| Compound | System | Theory | Remark | Quadrupole coupling C_Q of ¹⁷O [MHz] |
|---|---|---|---|---|
| low-density a-InGaZnO$_{4}$ model with ρ = 4.75 g·cm⁻³ | O atom (bonded to 3 In and 1 Ga; 2.45 Å from the defect) at interstitial H (charge -1; as a hydroxyl; nearest metals Zn at 2.4 Å, In at 2.5 Å, Zn at 2.5 Å, Zn at 2.9 Å and Ga at 3.1 Å) | LAK on r2SCAN geometries | such values missed their lab check; a learned potential made the glass; metals trap two of the electrons, and in HSE06 such forms are almost never as stable as charge +1 | 1.97 |